When a V_O⁰ center in americium oxychloride (#129) (24-atom host supercell) is calculated with r²SCAN, the net spin moment of the cell is 50 μB and the largest spin moment on one atom is 5.563 μB.
When Fe substituting for Al in La6Al2NO (Fm-3m) (1 in 8) is calculated with r²SCAN (remark: doubtful: the run may have ended in a false, metastable or unconverged electronic or spin state), the density of states within about 0.4 eV of the Fermi level is 0.646 states/eV per atom, the spin polarisation near the Fermi level is -8.23 %, the net spin moment of the cell is 1.759 μB and the largest spin moment on one atom is 3.349 μB.
We ran r²SCAN on SrPb5Te6 (P-31m) and found that its hole mass (harmonic mean over directions) is 0.247 m_e, its shear modulus (Hill average) is 20.53 GPa, its Young's modulus (Hill average) is 52.58 GPa, its energy of mixing from SrTe and PbTe in the P63/mmc structure is 1.974 meV/atom, its Poisson's ratio (Hill average) is 0.280 and its longitudinal speed of sound in a polycrystal is 3.041 km/s.
We ran HSE06 on TaRh3Co3Al (Amm2) and found that its calculated band gap is 0.00 eV.